Simulation summary

- RbBeRhSe3 (space group Cmcm): r²SCAN with spin–orbit coupling spin-splitting energy ΔE (VB) 0.00 meV, valence-band spin-splitting constant 0.00 eV Å, SOC-induced conduction-band spin splitting 0.00 meV, conduction-band spin-splitting coefficient α 0.00 eV Å
- Rb2Li2ZrTe4 (space group C222, no. 21): r²SCAN with spin–orbit coupling spin-splitting energy ΔE (VB) 0.00 meV, valence-band spin-splitting constant 0.12 eV Å, SOC-induced conduction-band spin splitting 0.00 meV, conduction-band spin-splitting coefficient α 0.08 eV Å